DFT-r2SCAN predicts that SrSi2O5 (Cmce) has a ⟨V_Bader⟩(Sr) of 15.2 Å^3, a ⟨V_Bader⟩(Si) of 2.7 Å^3 and a ⟨V_Bader⟩(O) of 12.3 Å^3.